DFT results

Formula  Symmetry  System  Method  Remark  Result
AlN  -  substitutional Hg on the Al site (Hg(Al)), μ_tot(q = +1) = 2 μB, μ_tot(q = 0) = 1 μB  HSE06 hybrid DFT  such values missed their lab check  E_rel (q = +1, from the q = 0 geometry) 0.49 eV; Huang–Rhys S of the final charge state +1 after a vertical transition at the geometry of charge state 0 14; effective mode energy in charge state +1, one-dimensional +1/0 configuration coordinate 24 meV; E_rel (q = 0, from the q = +1 geometry) 0.56 eV; Huang–Rhys S of the final charge state 0 after a vertical transition at the geometry of charge state +1 15; effective mode energy in charge state 0, one-dimensional +1/0 configuration coordinate 28 meV
monoclinic HfO2  P2_1/c  Ag interstitial (Ag(i)), μ_tot(q = +1) = 0 μB, μ_tot(q = 0) = 1 μB  HISS  one charge is never the lowest (negative U); such values missed their lab check  E_rel (q = +1, from the q = 0 geometry) 1.17 eV; Huang–Rhys S of the final charge state +1 after a vertical transition at the geometry of charge state 0 31; effective mode energy in charge state +1, one-dimensional +1/0 configuration coordinate 32 meV; effective mode energy in charge state 0, one-dimensional +1/0 configuration coordinate 30 meV
beta-Si3N4  -  Si–vacancy complex (Si(N)–V(N)), at N sites with 3 Si neighbors (average 1.73 Å) and 3 Si neighbors (average 1.74 Å), spin moment 1 μB in the +3 charge state and 0 μB in the +2 charge state  DD-r2SCAN  the pair isn't bound at some charges; such values missed their lab check  E_rel (q = +3, from the q = +2 geometry) 0.69 eV; Huang–Rhys S of the final charge state +3 after a vertical transition at the geometry of charge state +2 12; effective mode energy in charge state +3, one-dimensional +3/+2 configuration coordinate 48 meV; E_rel (q = +2, from the q = +3 geometry) 0.75 eV; Huang–Rhys S of the final charge state +2 after a vertical transition at the geometry of charge state +3 12; effective mode energy in charge state +2, one-dimensional +3/+2 configuration coordinate 52 meV
wurtzite GaN  P63mc  interstitial Ni, net spin 1 μB at charge +1 and 0 μB at charge 0  HSE06 hybrid DFT  such values missed their lab check  E_rel (q = +1, from the q = 0 geometry) 0.89 eV; Huang–Rhys S of the final charge state +1 after a vertical transition at the geometry of charge state 0 34; effective mode energy in charge state +1, one-dimensional +1/0 configuration coordinate 23 meV; E_rel (q = 0, from the q = +1 geometry) 0.75 eV; Huang–Rhys S of the final charge state 0 after a vertical transition at the geometry of charge state +1 26; effective mode energy in charge state 0, one-dimensional +1/0 configuration coordinate 25 meV
alpha-quartz SiO2  P3_221  substitutional Pd on the Si site (Pd(Si)), N↑ − N↓ equivalent to 1 μB at q = -1 and 0 μB at q = -2, higher-lying local minimum at q = -1  r2SCAN meta-GGA  a lower state was found; such values missed their lab check  E_rel (q = -1, from the q = -2 geometry) 1.11 eV; Huang–Rhys S of the final charge state -1 after a vertical transition at the geometry of charge state -2 43; effective mode energy in charge state -1, one-dimensional -1/-2 configuration coordinate 19 meV; E_rel (q = -2, from the q = -1 geometry) 1.14 eV; Huang–Rhys S of the final charge state -2 after a vertical transition at the geometry of charge state -1 36; effective mode energy in charge state -2, one-dimensional -1/-2 configuration coordinate 25 meV
Si  -  Au–F complex (Au(Si)–F(i)), μ_tot(q = +1) = 1 μB, μ_tot(q = 0) = 2 μB  DD-r2SCAN  it has rearranged away from the named sites; the spin is unsure; such values missed their lab check  E_rel (q = +1, from the q = 0 geometry) 0.10 eV; Huang–Rhys S of the final charge state +1 after a vertical transition at the geometry of charge state 0 8.1; effective mode energy in charge state +1, one-dimensional +1/0 configuration coordinate 13 meV; E_rel (q = 0, from the q = +1 geometry) 0.09 eV; Huang–Rhys S of the final charge state 0 after a vertical transition at the geometry of charge state +1 8.1; effective mode energy in charge state 0, one-dimensional +1/0 configuration coordinate 12 meV
beta-Ga2O3  C2/m  C interstitial (C(i)), N↑ − N↓ equivalent to 0 μB at q = 0 and 1 μB at q = -1, higher-lying local minimum at q = 0  HSE06 hybrid DFT  a lower electronic state was found; such values missed their lab check  E_rel (q = 0, from the q = -1 geometry) 1.74 eV
InGaZnO4  P2/m  vacancy of O next to a vacancy of Zn, with its cations ordered, on the O site with 2 Ga + 2 Zn neighbours at a mean 1.99 Å, net spin 1 μB at charge +1 and 0 μB at charge 0  HSE06 hybrid DFT  one charge is never the lowest (negative U); such values missed their lab check  E_rel (q = +1, from the q = 0 geometry) 0.72 eV; Huang–Rhys S of the final charge state +1 after a vertical transition at the geometry of charge state 0 20; effective mode energy in charge state +1, one-dimensional +1/0 configuration coordinate 28 meV; E_rel (q = 0, from the q = +1 geometry) 1.08 eV; Huang–Rhys S of the final charge state 0 after a vertical transition at the geometry of charge state +1 28; effective mode energy in charge state 0, one-dimensional +1/0 configuration coordinate 33 meV
4H-SiC  -  substitutional Ag on the Si site (Ag(Si)), Si(h) site, total magnetization 3 μ_B (q = 0) and 2 μ_B (q = -1)  HSE06 hybrid DFT  the spin is unsure; such values missed their lab check  E_rel (q = 0, from the q = -1 geometry) 0.26 eV; Huang–Rhys S of the final charge state 0 after a vertical transition at the geometry of charge state -1 4.3; effective mode energy in charge state 0, one-dimensional 0/-1 configuration coordinate 48 meV; E_rel (q = -1, from the q = 0 geometry) 0.27 eV; Huang–Rhys S of the final charge state -1 after a vertical transition at the geometry of charge state 0 4.3; effective mode energy in charge state -1, one-dimensional 0/-1 configuration coordinate 50 meV
sapphire (Al2O3)  -  Ru interstitial (Ru(i)), N↑ − N↓ equivalent to 1 μB at q = +3 and 0 μB at q = +2, higher-lying local minimum at q = +3  DD-r2SCAN  such values missed their lab check  E_rel (q = +3, from the q = +2 geometry) 1.15 eV; Huang–Rhys S of the final charge state +3 after a vertical transition at the geometry of charge state +2 13; effective mode energy in charge state +3, one-dimensional +3/+2 configuration coordinate 80 meV; E_rel (q = +2, from the q = +3 geometry) 1.18 eV; Huang–Rhys S of the final charge state +2 after a vertical transition at the geometry of charge state +3 13; effective mode energy in charge state +2, one-dimensional +3/+2 configuration coordinate 81 meV